At the PBE+D3(BJ) level, trigonal ordered PtS0.75Se0.5Te0.75 (P3m1, no. 156) shows an E_f of 0.00 eV atom⁻¹.

According to r2SCAN, tetragonal Ru2VTa (P4/mmm, no. 123) (-2.25% biaxial strain parallel to (001), zero out-of-plane strain) has a D(E) averaged from about 0.2 eV below to about 0.2 eV above EF of 0.774 states/eV per atom, a mean magnitude of the group velocity on the Fermi surface of 4.192 10⁵ m/s, an energy difference ΔE with respect to the unstrained lattice of 29.47 meV per atom and an avg. in-plane stress (+ = tension) of -15.19 GPa.

According to WC, orthorhombic TaTiSiGe (Pmmm, no. 47) (-3% biaxial strain parallel to (010), zero out-of-plane strain) has a D(E) averaged from about 0.2 eV below to about 0.2 eV above EF of 0.427 states/eV per atom, an energy difference ΔE with respect to the unstrained lattice of 43.12 meV per atom and an avg. in-plane stress (+ = tension) of -16.00 GPa.

According to HSE06@PBE, BaPbSn2O6 (Pmm2) (+2% biaxial strain in the (100) plane) has a calculated min. direct gap of 2.483 eV.

According to PET-OMAD-S (machine-learned potential), tetragonal Al2Co2Ti (I4mm, no. 107) has a mean atomic volume of 12.4 Å³/atom.

According to SevenNet-l3i5 (machine-learned potential), monoclinic Ni4Pd2Co3Fe3 (Cm, no. 8) has an E_f of 0.11 eV atom⁻¹.

According to PBEsol, monoclinic GeTi3C3Sn (Pm, no. 6) has a d_avg (Ti site to first-shell neighbours) of 2.040 Å.

At the LDA level, ScSbSTe2 (R3m) shows an E_f of -0.88 eV atom⁻¹.

At the SevenNet-l3i5 (machine-learned potential) level, hexagonal NiMnP (P-62m, no. 189) (+1.5% equibiaxial strain in (0001)) shows an energy difference ΔE with respect to the unstrained lattice of 3.816 meV per atom and an avg. in-plane stress (+ = tension) of 3.381 GPa.

At the LDA level, Ru3Ir (Imm2) (-0.8% biaxial strain in the (100) plane) shows a D(E) averaged from about 0.2 eV below to about 0.2 eV above EF of 0.767 states/eV per atom and a mean magnitude of the group velocity on the Fermi surface of 6.215 10⁵ m/s.

According to PBEsol, rhombohedral VMn3Na2O8 (R-3m, no. 166) (under 2 GPa) has a magnetization M of 0.69 μB/atom.

According to r2SCAN, monoclinic ordered AlP0.75Sb0.25 (Cm, no. 8) (at the lattice parameters of Ga4P3Sb) (remark: without LO-TO splitting) has a maximum zone-center phonon frequency (no LO-TO splitting) of 445 cm^-1.

According to PBE, rhombohedral TiBaO3 (under 10 GPa) has a lowest optical phonon frequency at Γ (imaginary shown as negative) of 148.8 cm^-1, an orientationally averaged electronic relative permittivity εr,∞ of 6.274, a n_avg (long-wavelength limit, mean over directions) of 2.505 and a signed birefringence (nε − nω) of -0.052. Experimentally, TiBaO3 (P4mm) at ambient pressure has an electronic permittivity of 5.8 (from n squared) and a refractive index of 2.4 (average). Experimentally, TiBaO3 (phase not stated) has a size of the birefringence of 0.056 (single crystal, at 546 nm, flux-grown, ferroelectric phase).

At the PET-OMAD-S (machine-learned potential) level, TaNbN2 (Pmm2) shows a G_VRH of 197.0 GPa, an E_VRH of 486.7 GPa, a Poisson's ratio (Voigt–Reuss–Hill average) of 0.235, a speed of sound (longitudinal, polycrystalline) of 6.956 km/s, a vt (polycrystal) of 4.092 km/s and a Debye temperature from elastic constants of 613.7 K.

At the HSE03 level, monoclinic NiN6H12O4 (C2/m, no. 12) shows a magnetization M of 0.09 μB/atom.

According to PBEsol, trigonal ordered In0.75Al0.25P0.875As0.125 (P3m1, no. 156) has a me* of 0.08 mₑ.

According to SevenNet-l3i5 (machine-learned potential), trigonal ordered MgCuS1.5Se0.5 (P3m1, no. 156) has an elastic stiffness coefficient c44 of 11.77 GPa.

According to MACE-MPA-0 (machine-learned potential), a free-standing 2D crystal of GeS2 (+3% in-plane uniaxial strain perpendicular to the shortest lattice vector, other dimensions fixed) has an energy difference ΔE with respect to the unstrained lattice of 6.171 meV per atom and a uniaxial stress as force per unit width (positive for tension) of 1.524 N/m.

At the r²SCAN+rVV10 level, Bi3Se4 (R-3m) (+1.6% uniaxial strain along [1-100], other dimensions held) shows a calculated band gap of 0.00 eV.

At the LDA level, Mg8SnSiGe2 (I4/mmm) shows a lowest optical phonon frequency at Γ (imaginary shown as negative) of 101.8 cm^-1.

According to PBEsol, rhombohedral Lu2YTiO6 (R32, no. 155) has an E_f of -3.30 eV atom⁻¹.

According to optB88-vdW, cubic SnInNi2 (Fm-3m, no. 225) has a D(E) averaged from about 0.2 eV below to about 0.2 eV above EF of 0.350 states/eV per atom and a mean magnitude of the group velocity on the Fermi surface of 7.572 10⁵ m/s.

At the PBEsol level, monoclinic In4Au (C2/m, no. 12) (-1.6% strain applied along the [010] axis) shows a mean atomic volume of 24.0 Å³/atom.

According to PBEsol, orthorhombic Al3Cu2Ir (Fmm2, no. 42) (under 1.5 GPa) has a mean atomic volume of 13.5 Å³/atom.